With r2SCAN, we obtain for Cu₂AuSn (Fm-3m) (cell parameters taken from Cu₂NiSn) an average nearest-neighbor distance ⟨dNN⟩ of 2.600 Å and a mean bond length between the Au site and its 8 nearest neighbours of 2.600 Å.

Calculations on Cu3Au-type MnZn₃ (cell parameters taken from TiZn₃) with PBEsol yield an average nearest-neighbor distance ⟨dNN⟩ of 2.729 Å and a mean bond length between the Mn site and its 12 nearest neighbours of 2.729 Å.

Calculations on ScNbSi2 (Pmc21) (-1.5% biaxial strain in the (001) plane, other dimensions held) with PBE yield an average nearest-neighbor distance ⟨dNN⟩ of 2.518 Å, a minimum distance from Si to its nearest neighbors of 2.399 Å and a maximum first-shell Si–neighbour separation r_max of 2.829 Å.

With PBE, we obtain for K2PbSiTe4 (C2/m) (+1.5% biaxial strain in the (001) plane, other dimensions held) an average nearest-neighbor distance ⟨dNN⟩ of 3.061 Å, a minimum distance from Te to its nearest neighbors of 2.787 Å and a maximum first-shell Te–neighbour separation r_max of 2.863 Å.

Calculations on BaGaGeH (P3m1) (on the lattice of SrGaGeH) with PBEsol (remark: doubtful) yield an average nearest-neighbor distance ⟨dNN⟩ of 2.121 Å.

Calculations on PdNiSi₂ (P2₁) (-2.25% [001] uniaxial strain, lateral dimensions fixed) with PBEsol yield an average nearest-neighbor distance ⟨dNN⟩ of 2.395 Å and a maximum first-shell Si–neighbour separation r_max of 3.041 Å.

With PBEsol, we obtain for Li₂NbBiO₆ (R3) (+4.5% biaxial strain parallel to (0001), zero out-of-plane strain) an average nearest-neighbor distance ⟨dNN⟩ of 2.057 Å, a minimum distance from Nb to its nearest neighbors of 1.921 Å and a maximum first-shell Nb–neighbour separation r_max of 2.135 Å.

With PBEsol, we obtain for NiHgO₂ (P2₁/c) (cell parameters taken from PtHgO₂) an average nearest-neighbor distance ⟨dNN⟩ of 1.981 Å and a mean bond length between the Ni site and its 4 nearest neighbours of 1.929 Å.

Calculations on NbMoO₄ (Cmmm) (cell parameters taken from NbTiO₄) with PBE yield an average nearest-neighbor distance ⟨dNN⟩ of 1.990 Å and a mean bond length between the Mo site and its 6 nearest neighbours of 2.024 Å.

Calculations on 39R-silicon carbide (+4.5% biaxial strain parallel to (0001), zero out-of-plane strain) with PBEsol yield an average nearest-neighbor distance ⟨dNN⟩ of 1.908 Å, a minimum distance from C to its nearest neighbors of 1.906 Å and a maximum first-shell C–neighbour separation r_max of 1.958 Å.

Calculations on ordered Ga₀.₅In₀.₅N (C2/m) (cell parameters taken from ScInN₂) with PBEsol yield an average nearest-neighbor distance ⟨dNN⟩ of 2.213 Å and a mean bond length between the Ga site and its 6 nearest neighbours of 2.242 Å.

Calculations on CuNi (P-6m2) (cell parameters taken from PdNi) with PBEsol yield an average nearest-neighbor distance ⟨dNN⟩ of 2.590 Å and a mean bond length between the Cu site and its 12 nearest neighbours of 2.623 Å.

With PBEsol, we obtain for Au4VO4 (I-42m) (+3% uniaxial strain along [001], other dimensions held) an average nearest-neighbor distance ⟨dNN⟩ of 1.970 Å, a minimum distance from O to its nearest neighbors of 1.736 Å and a maximum first-shell O–neighbour separation r_max of 1.736 Å.

Calculations on Sn₂HfZrO₆ (P4/mmm) (cell parameters taken from Pb₂HfZrO₆) with r2SCAN yield an average nearest-neighbor distance ⟨dNN⟩ of 2.240 Å and a mean bond length between the Sn site and its 12 nearest neighbours of 2.932 Å.

Calculations on a freestanding sheet of Nb₂Mo₂S₅Se₃ (in-plane εxx = εyy = +1%) with PBE yield an average nearest-neighbor distance ⟨dNN⟩ of 2.469 Å, a vertical distance between the top and bottom atoms of 3.447 Å, a minimum distance from Mo to its nearest neighbors of 2.419 Å and a maximum first-shell Mo–neighbour separation r_max of 2.575 Å.

Calculations on Sn₂GePb (Pmm2) (applied [010]–[001] shear of +3.6%) with PBEsol yield an average nearest-neighbor distance ⟨dNN⟩ of 2.735 Å, a minimum distance from Sn to its nearest neighbors of 2.696 Å and a maximum first-shell Sn–neighbour separation r_max of 2.876 Å.

Calculations on Ta₂W₂CN₃ (Imm2) (+2.4% [100] uniaxial strain, lateral dimensions fixed) with r2SCAN yield an average nearest-neighbor distance ⟨dNN⟩ of 2.201 Å, a minimum distance from C to its nearest neighbors of 2.187 Å and a maximum first-shell C–neighbour separation r_max of 2.242 Å.

With PBE, we obtain for W₂MoSi₆ (C2/m) (+2.4% [001] uniaxial strain, lateral dimensions fixed) an average nearest-neighbor distance ⟨dNN⟩ of 2.607 Å, a minimum distance from W to its nearest neighbors of 2.637 Å and a maximum first-shell W–neighbour separation r_max of 2.652 Å.

Calculations on Ga3NO3 (R-3m) (+2% uniaxial strain along [11-20], other dimensions held) with PBE yield an average nearest-neighbor distance ⟨dNN⟩ of 1.956 Å, a minimum distance from O to its nearest neighbors of 1.941 Å and a maximum first-shell O–neighbour separation r_max of 2.128 Å.

Calculations on HgZnS2 (P3m1) (+6.75% shear strain between [1-100] and [11-20]) with PBEsol yield an average nearest-neighbor distance ⟨dNN⟩ of 2.390 Å, a minimum distance from S to its nearest neighbors of 2.304 Å and a maximum first-shell S–neighbour separation r_max of 2.533 Å.

Calculations on ScAl₅N₆ (C2/m) (+2% [010] uniaxial strain, lateral dimensions fixed) with PBEsol yield an average nearest-neighbor distance ⟨dNN⟩ of 2.015 Å, a minimum distance from Sc to its nearest neighbors of 2.152 Å and a maximum first-shell Sc–neighbour separation r_max of 2.161 Å.

Calculations on monoclinic WO3 (P21/c) (+3.6% shear strain between [010] and [100]) with PBEsol (remark: doubtful: the cells may differ in a second way, such as a distortion that only some of them made, so their differences needn't come from the stated change) yield an average nearest-neighbor distance ⟨dNN⟩ of 1.810 Å, a minimum distance from W to its nearest neighbors of 1.789 Å and a maximum first-shell W–neighbour separation r_max of 2.102 Å.

With PBE, we obtain for lutetium trifluoride (LuF₃) (Pm-3m) (cell parameters taken from ScF₃) an average nearest-neighbor distance ⟨dNN⟩ of 2.035 Å and a mean bond length between the Lu site and its 6 nearest neighbours of 2.035 Å.

With PBEsol, we obtain for a freestanding sheet of ordered InSe₀.₅S₀.₅ (in-plane εxx = εyy = +1.5%) an average nearest-neighbor distance ⟨dNN⟩ of 2.573 Å, a vertical distance between the top and bottom atoms of 5.369 Å, a minimum distance from Se to its nearest neighbors of 2.641 Å and a maximum first-shell Se–neighbour separation r_max of 2.658 Å.